| compound | symmetry | case | functional | remark | result |
|---|---|---|---|---|---|
| AlGeS | R-3m, #166 | CB electrons | r²SCAN + spin-orbit coupling | The undoped crystal's own electrons and holes change the coefficient by 10 μV/K or more up to 10¹⁸ per cm³ at 600 K and up to 10¹⁹ at 900 K, and the second set's often at heavier doping and lower temperature too. Those values hang on the gap, and on giving electrons and holes the same relaxation time. r2SCAN usually makes a gap too narrow. HSE06 gives these bands a gap of 0.78 eV | peak thermoelectric power factor per relaxation time at 600 K for a thermopower magnitude of 100 μV/K or more 42 ×10¹⁰ W/(m K² s) |
| erbium oxyselenide | P-3m1, #164 | - | r2SCAN meta-GGA | - | centre of the most intense infrared absorption band 364 cm⁻¹; intensity of the strongest IR band 1869 km/mol; total IR intensity 3367 km/mol; highest polar LO phonon frequency 567 cm⁻¹ |